First-principles data

compound & space group & system & theory & remark & result \\
\hline
CaTi2O4-type MgAl$_{2}$O$_{4}$(001) & - & top layer half a plane of O, then Al & r2SCAN meta-GGA & - & O surface-atom displacement along the outward normal, referenced to the slab center -0.04 Å \\
rhabdophane-type NdPO$_{4}$(21$\bar{3}$0) & - & top layer O (out of NdPO$_{6}$), then O, NdP (out of Nd$_{2}$P$_{2}$O$_{2}$), O, 3 O (out of NdPO$_{6}$), O, O, Nd$_{2}$P$_{2}$O (out of Nd$_{2}$P$_{2}$O$_{2}$) and O, from the bulk band edges & r2SCAN meta-GGA & 4f levels left out & ionization potential 7.8 eV \\
tetragonal BaPt$_{2}$S$_{3}$ & #92 & La-for-Ba substitution & r2SCAN with HSE06 band edges & - & charge-state transition level (0/+1) referenced to the VBM 2.02 eV; charge-state transition level (0/+1) under the CBM 0.05 eV \\
V$_{0.75}$Mg$_{0.25}$B$_{2}$ & #191 & random mixed crystal & r2SCAN meta-GGA & - & volume per atom 8 Å3/atom \\
ZnTe & - & Cl migration by the interstitial mechanism, zinc-blende, charge -1 & HSE06 hybrid DFT & this method missed its lab check & 3D migration barrier 1.03 eV \\
rhombohedral BaZrO$_{3}$ & #167 & O vacancy & r2SCAN with HSE06 band edges & further charges may be stable & free-to-bound emission linewidth at 300 K (hole capture in charge state +1) 0.58 eV \\
beta-Si$_{3}$N$_{4}$ & - & O-for-N substitution & PBE0 & the host may rearrange around O_N(-1) & charge-state transition level (-1/+1) referenced to the VBM 4.34 eV \\
Hg2GeO4 & Fddd & interstitial Ge & HSE06 hybrid DFT & further charges may be stable & charge-state transition level (+2/+4) referenced to the VBM 1.34 eV; charge-state transition level (+2/+4) under the CBM 0.95 eV; charge-state transition level (+1/+2) referenced to the VBM 2.11 eV; charge-state transition level (+1/+2) under the CBM 0.18 eV; charge-state transition level (0/+1) referenced to the VBM 2.24 eV; charge-state transition level (0/+1) under the CBM 0.04 eV \\